- calcite-type ScBO3 [R-3c], (01-12) surface, ending in half a plane of O over half a plane of BO, half a plane of O and Sc: r2SCAN position of filled surface states above the valence band edge 0.46 eV, mean tensile surface stress (τ11 + τ22)/2 0.9 N/m